First-principles data

We ran DD-r2SCAN on the Zr_Mg defect in MgO (most stable geometry for each charge state) (remark: not checked against measurements) and found that its E(+/2+) - E_VBM is 5.96 eV, its pressure coefficient of ε(+2/+1) − EV is -4 meV/GPa and its pressure coefficient of the energy separation from the (+2/+1) level up to the CBM is 69 meV/GPa.